Calculated properties

Task: estimate the vdW-DF3-opt1 result for the NbMoRuC (11-20) surface (P-6m2, No. 187) (7.5 Å thin film).
Answer: work function 4.24 eV

Task: estimate the r²SCAN result for the Co₅Pt₆Cu (010) surface (Cmmm, No. 65) (17.1 Å thin film).
Answer: work function 5.07 eV

Task: estimate the PBEsol result for the K₂Ni₃Se₄ (010) surface (Fddd, No. 70) (5.2 Å thin film).
Answer: work function 3.41 eV

Task: estimate the r²SCAN+SOC result for the SrCuGa₂Al (100) surface (I-4m2, No. 119) (10.5 Å thin film).
Answer: work function 3.75 eV